| compound | space group | case | functional | remark | result |
|---|---|---|---|---|---|
| alpha-quartz O₂Si | - | S-H pair (S_O–Hᵢ), charge +1 | DFT (r2SCAN) | such values missed their lab check | oxygen 1s initial-state core-level shift (CLS) in binding energy with respect to the pristine crystal, for the one atom with the lower value among 2 inequivalent types 3.4 Å from the center of the defect 0.72 eV; initial-state O 1s core-level shift (CLS, binding-energy scale) from pristine bulk for one atom in the shell 3.4 Å from the defect center, higher in value of the shell's 2 site classes 1.28 eV; initial-state O 1s core-level binding energy shift relative to the pristine crystal for an atom 3.5 Å from the defect center 1.27 eV; initial-state O 1s core-level binding energy shift relative to the pristine crystal for an atom 3.6 Å from the defect center 0.80 eV |
| monoclinic HfO₂ | P2₁/c | As substituting for O (As_O), charge +1, on the O site with 3 Hf at 2.04 to 2.14 Å | DFT (r2SCAN) | such values missed their lab check | initial-state O 1s core-level binding energy shift relative to the pristine crystal for an atom 2.3 Å from the defect center 1.32 eV; oxygen 1s initial-state core-level shift (CLS) in binding energy with respect to the pristine crystal, for the one atom with the lower value among 2 inequivalent types 2.7 Å from the center of the defect 0.08 eV; initial-state O 1s core-level shift (CLS, binding-energy scale) from pristine bulk for one atom in the shell 2.7 Å from the defect center, higher in value of the shell's 2 site classes 0.42 eV; mean initial-state O 1s binding energy shift of 2 atoms at 2.8 Å from the defect centre, relative to the pristine crystal 0.35 eV; mean initial-state O 1s binding energy shift of 2 atoms at 2.9 Å from the defect centre, relative to the pristine crystal 0.27 eV; initial-state O 1s core-level binding energy shift relative to the pristine crystal for an atom 3.1 Å from the defect center 0.07 eV |
| monoclinic O₂Zr | - | H-O pair (Hᵢ–Oᵢ), charge +1, on the O site with 3 Zr at 2.05 to 2.16 Å | DFT (r2SCAN) | such values missed their lab check | initial-state O 1s core-level binding energy shift relative to the pristine crystal for an atom 0.9 Å from the defect center 1.51 eV; initial-state O 1s core-level binding energy shift relative to the pristine crystal for an atom 1.7 Å from the defect center 2.11 eV; initial-state O 1s core-level binding energy shift relative to the pristine crystal for an atom 2.3 Å from the defect center 0.15 eV; initial-state O 1s core-level binding energy shift relative to the pristine crystal for an atom 2.7 Å from the defect center 2.69 eV; initial-state O 1s core-level binding energy shift relative to the pristine crystal for an atom 2.9 Å from the defect center 0.31 eV; initial-state O 1s core-level binding energy shift relative to the pristine crystal for an atom 3.1 Å from the defect center 0.20 eV |
| corundum (Al₂O₃) | - | O self-interstitial (Oᵢ), charge -2 | DFT (r2SCAN) | such values missed their lab check | mean initial-state O 1s binding energy shift of 2 atoms at 1.1 Å from the defect centre, relative to the pristine crystal -2.06 eV; mean initial-state O 1s binding energy shift of 2 atoms at 2.6 Å from the defect centre, relative to the pristine crystal -0.43 eV; mean initial-state O 1s binding energy shift of 2 atoms at 2.7 Å from the defect centre, relative to the pristine crystal -0.70 eV; mean initial-state O 1s binding energy shift of 2 atoms at 2.9 Å from the defect centre, relative to the pristine crystal -1.55 eV; mean initial-state O 1s binding energy shift of 2 atoms at 3.1 Å from the defect centre, relative to the pristine crystal -1.12 eV; mean initial-state O 1s binding energy shift of 2 atoms at 5.1 Å from the defect centre, relative to the pristine crystal -1.12 eV |
| InGaZnO₄ (indium gallium zinc oxide) | P2/m | H in an interstitial position (Hᵢ), Ga and Zn ordered in rows, charge +1 | DFT (r2SCAN) | such values missed their lab check | initial-state ΔE_B(O 1s), defective minus perfect crystal, for a single atom 3.6 Å from the defect centre (highest signed value of 3 site types there) 0.70 eV |
| HfZrO₄ (hafnium zirconium oxide) | Pc | Mg-vacancy pair (Mg_Hf–v_O), polar orthorhombic phase, Hf and Zr in alternate (001) planes, charge 0, on the O site with 2 Hf at 2.04 to 2.13 Å and 1 Zr at 2.17 Å | DFT (r2SCAN) | such values missed their lab check | initial-state O 1s core-level binding energy shift relative to the pristine crystal for an atom 3.1 Å from the defect center 0.15 eV; oxygen 1s initial-state core-level shift (CLS) in binding energy with respect to the pristine crystal, for the one atom with the lower value among 2 inequivalent types 3.2 Å from the center of the defect -0.35 eV; initial-state O 1s core-level shift (CLS, binding-energy scale) from pristine bulk for one atom in the shell 3.2 Å from the defect center, higher in value of the shell's 2 site classes 0.01 eV; oxygen 1s initial-state core-level shift (CLS) in binding energy with respect to the pristine crystal, for the one atom with the lower value among 2 inequivalent types 3.4 Å from the center of the defect 0.09 eV; initial-state O 1s core-level shift (CLS, binding-energy scale) from pristine bulk for one atom in the shell 3.4 Å from the defect center, higher in value of the shell's 2 site classes 0.40 eV; initial-state O 1s core-level binding energy shift relative to the pristine crystal for an atom 3.6 Å from the defect center 0.01 eV |